DFT results

With r2SCAN, we obtain for C15 PrNi2 a DOS at EF of 0.43 per eV per atom. With r2SCAN, we obtain for Ir3Ge4 (space group C2/m, no. 12) a DOS at EF of 0.43 per eV per atom. Calculations on MgIr2Al2 (space group P4/mbm, no. 127) with r2SCAN yield a DOS at EF of 0.25 per eV per atom. With r2SCAN, we obtain for CrFe2Ni9 (space group P4/mmm, no. 123) a DOS at EF of 0.79 per eV per atom. With r2SCAN, we obtain for Ti5O (space group C2/c, no. 15) a DOS at EF of 0.64 per eV per atom. With r2SCAN+rVV10, we obtain for Sr2InSbP (space group P2_1/m, no. 11) a DOS at EF of 0.41 per eV per atom. Calculations on YCoNiGe2 (space group I-4m2, no. 119) with r2SCAN yield a DOS at EF of 0.40 per eV per atom. Calculations on Ca5In4Al (space group P4/mmm) with r2SCAN yield a DOS at EF of 0.43 per eV per atom.